At the r2SCAN+rVV10 level, a bilayer of BiTeCl (Cl-Bi-Te from the bottom) on BiTeCl (Te-Bi-Cl from the bottom) sliding from AbC AcB to AbC BaC stacking (sites lettered from the bottom, anions in capitals) (remark: not checked against measurements) shows an E_DW (shear wall, FK model) of 0.596 eV/nm, a tensile DW energy (FK model) of 0.974 eV/nm and a Frenkel–Kontorova width of a tensile-type domain wall of 4.33 nm. At the optB86b-vdW level, two MoSSe layers sliding from AbA BcB to AbA CaC stacking, the top one Se-Mo-S and the bottom one S-Mo-Se from below (at -4% biaxial strain, sites lettered from the bottom, anions in capitals) (remark: not checked against measurements; sensitive to the choice of valence shells) shows an E_DW (shear wall, FK model) of 0.928 eV/nm, a tensile DW energy (FK model) of 1.473 eV/nm and a Frenkel–Kontorova width of a tensile-type domain wall of 7.76 nm.